1. transition state for C penetration into the Sc-terminated ScSi(010) surface, axes c < a < b, 1.7 C atoms/nm², between its most stable site up to 2.15 Å deep and that 2.15 to 4.3 Å deep: rev-vdW-DF2 vibrational frequency of C in the fixed host (lower of two modes across the path) 577 cm⁻¹, vibrational frequency of C in the fixed host (higher of two modes across the path) 807 cm⁻¹